Computed values

compound, symmetry, system, functional, electron affinity [eV]
RbBaBr3, Pmmn, "(100) surface, 12.2 Å film", r2SCAN+rVV10, 1.12
CdSiN2, Pna21, "(010) surface, 16.7 Å film", HISS, 3.24
β-cristobalite-type GeO2, I-42d, "(110) surface, 9.0 Å film", DFT (r2SCAN), 5.61
(100)-oriented ordered RbCl0.2I0.8 surface, "Immm, No. 71", t_film = 10.0 Å, rMS-RPBEl, 1.16